Compound  Space group  Theory  Magnetic moment per atom [μ_B/atom]
Fe2GaV  P4/mmm  r2SCAN  0.00